{"formula": "Ti2AlC MAX phase", "sg": "P63/mmc", "case": "Cd substituting for Ti, 1 in 16", "xc": "PET-OMat-S (machine-learned potential)", "substitution energy [eV]": 3.67}
{"formula": "tetragonal NaSe2 (sodium tetraselenide)", "sg": "I-42d, no. 122", "case": "Te-for-Se substitution (TeSe) (4-fold site), sublattice concentration 1/32", "xc": "vdW-DF3-opt2", "remark": "doubtful: it includes the strain energy of another functional's geometry", "substitution energy [eV]": 0.31}